PBEsol predicts that La3YPtCu3 (Pmm2, orthorhombic) has a longitudinal acoustic velocity (polycrystalline average) of 3.229 km s⁻¹, a polycrystalline shear wave velocity of 1.442 km s⁻¹ and a θD from the mean sound velocity of 169.8 K.
PBEsol gives ordered Cu2Al0.5In0.5S3 (Cm, monoclinic) a longitudinal acoustic velocity (polycrystalline average) of 5.261 km s⁻¹, a polycrystalline shear wave velocity of 2.463 km s⁻¹ and a θD from the mean sound velocity of 312.0 K.
r²SCAN gives CrCo5 (Cm, monoclinic) (remark: doubtful) a longitudinal acoustic velocity (polycrystalline average) of 5.936 km s⁻¹, a polycrystalline shear wave velocity of 3.379 km s⁻¹ and a θD from the mean sound velocity of 504.6 K.
PBEsol gives ordered Sn0.25Si0.25Ge0.5Se2 (C2, monoclinic) a longitudinal acoustic velocity (polycrystalline average) of 2.610 km s⁻¹, a polycrystalline shear wave velocity of 1.504 km s⁻¹ and a θD from the mean sound velocity of 164.6 K.
PBEsol gives Li2CaBr4 (C2/m, monoclinic) (remark: doubtful) a longitudinal acoustic velocity (polycrystalline average) of 2.099 km s⁻¹, a polycrystalline shear wave velocity of 1.175 km s⁻¹ and a θD from the mean sound velocity of 128.6 K.
r²SCAN gives NbV3Cr2Co2 (I4mm, tetragonal) (remark: doubtful) a longitudinal acoustic velocity (polycrystalline average) of 5.711 km s⁻¹, a polycrystalline shear wave velocity of 2.861 km s⁻¹ and a θD from the mean sound velocity of 407.7 K.
PBEsol predicts that ordered ZrPtSn0.25Ge0.25Si0.5 (Pm, monoclinic) has a longitudinal acoustic velocity (polycrystalline average) of 5.011 km s⁻¹, a polycrystalline shear wave velocity of 2.599 km s⁻¹ and a θD from the mean sound velocity of 322.1 K.
PBEsol predicts that TiCo5 (Cmmm, orthorhombic) has a longitudinal acoustic velocity (polycrystalline average) of 6.459 km s⁻¹, a polycrystalline shear wave velocity of 3.478 km s⁻¹ and a θD from the mean sound velocity of 520.9 K.
PBEsol gives Rh6CoPt2 (C2/m, monoclinic) a longitudinal acoustic velocity (polycrystalline average) of 5.750 km s⁻¹, a polycrystalline shear wave velocity of 3.204 km s⁻¹ and a θD from the mean sound velocity of 445.4 K.
PBEsol predicts that Y3Sc3AsS5 (Cm, monoclinic) has a longitudinal acoustic velocity (polycrystalline average) of 6.135 km s⁻¹, a polycrystalline shear wave velocity of 3.431 km s⁻¹ and a θD from the mean sound velocity of 424.2 K.
PBEsol predicts that InGa2Al3P6 (C2) has a longitudinal acoustic velocity (polycrystalline average) of 6.455 km s⁻¹, a polycrystalline shear wave velocity of 3.625 km s⁻¹ and a θD from the mean sound velocity of 434.9 K.
PBEsol predicts that Au4LiPd2 (Immm, orthorhombic) has a longitudinal acoustic velocity (polycrystalline average) of 3.659 km s⁻¹, a polycrystalline shear wave velocity of 1.604 km s⁻¹ and a θD from the mean sound velocity of 215.4 K.
PET-OMat-S (machine-learned potential) predicts that Ta2MoFe (Fm-3m, cubic) has a longitudinal acoustic velocity (polycrystalline average) of 5.074 km s⁻¹, a polycrystalline shear wave velocity of 2.695 km s⁻¹ and a θD from the mean sound velocity of 359.2 K.
MACE-MPA-0 (machine-learned potential) gives Mg2Sc6N (Fm-3m, cubic) a longitudinal acoustic velocity (polycrystalline average) of 5.880 km s⁻¹, a polycrystalline shear wave velocity of 3.018 km s⁻¹ and a θD from the mean sound velocity of 362.1 K.
MACE-MPA-0 (machine-learned potential) predicts that ZnSe (Fm-3m) has a longitudinal acoustic velocity (polycrystalline average) of 4.377 km s⁻¹, a polycrystalline shear wave velocity of 2.413 km s⁻¹ and a θD from the mean sound velocity of 298.8 K. When ZnSe (F-43m) is measured, the longitudinal speed of sound is 4.37 km/s, the transverse speed of sound is 2.46 km/s and the Debye temperature is 276 K.
PBEsol gives Ga6PAs5 (C2, monoclinic) a longitudinal acoustic velocity (polycrystalline average) of 5.063 km s⁻¹, a polycrystalline shear wave velocity of 2.954 km s⁻¹ and a θD from the mean sound velocity of 347.0 K.